Calculated properties

We ran HSE06+D3(BJ) on neutral $\mathrm{H_{i}}$ in CdSnS$_{2}$ (space group P4/mmm) (32-atom cell, from the pure elements) (remark: doubtful: it includes the strain energy of another functional's geometry) and found that its formation energy is 0.96 eV.

We ran hybrid DFT (HSE06) on Ba$_{4}$CrCuF$_{12}$ (space group C2/m) and found that its mean Cu–neighbor distance (4 nearest neighbors) is 2.288 Å and its mean Cr–neighbor distance (4 nearest neighbors) is 1.906 Å.

When As substituting for Si in Mn2AlSi (space group P4/mmm) (1 in 8) is calculated with PET-OMat-S (machine-learned potential), the energy of substitution is 1.05 eV.

When neutral $\mathrm{V_{S}}$ (next to 1 Mo and 2 Sn) in a sheet of SnWMoS$_{6}$ (27-atom cell, from the pure elements) is calculated with vdW-DF2 (remark: doubtful: it includes the strain energy of another functional's geometry), the formation energy is 1.20 eV.

When Ga$_{4}$Si$_{2}$SeS (space group I-4) is calculated with DFT (PBEsol) (remark: doubtful: two programs disagree under PBEsol), the average electron effective mass is 0.09 mₑ.

When a two-dimensional crystal of AlCl3 (space group R-3) (2 layers) is calculated with rVV10 (remark: doubtful), the hole eff. mass (directional harmonic avg.) is 2.089 mₑ.

When the BaAgAsTe3(110) surface (space group P2_1/m) (7.8 Å film) is calculated with TM, the VBM depth below vacuum is 4.18 eV.

We ran OFR2 on Hg$_{2}$Zn$_{3}$SeS$_{3}$Te (space group Pm) and found that its calculated band gap is 0.00 eV.

When a neutral O interstitial in Ba2SrReO6 (space group C2/m) (30-atom cell, from the pure elements) is calculated with r2SCAN+rVV10 (remark: doubtful: it includes the strain energy of another functional's geometry), the formation energy is -1.27 eV.

We ran DFT (PBEsol) on Mg$_{3}$RhAg (space group Cmcm) and found that its electronic DOS in a window of about ±0.4 eV centered on the Fermi energy is 0.391 states/eV per atom.

We ran WC on a (100) slab of BaGa$_{2}$Ge$_{2}$ (space group I4/mmm) (13.4 Å film) (remark: doubtful: it includes the strain energy of another functional's geometry) and found that its specific surface energy is 0.58 J m-2.

We ran PBEsol+DMFT on a (110) slab of Pt$_{3}$Ni$_{5}$ (space group P4/mmm) (3.8 Å film) and found that its calculated band gap is 0.00 eV.